| Crystal | Symmetry | Case | Method | out-of-plane strain normal to (0001) [%] |
|---|---|---|---|---|
| AlScO3 | R3c, no. 161 | +2% (0001) biaxial strain | PBE | -1.394 |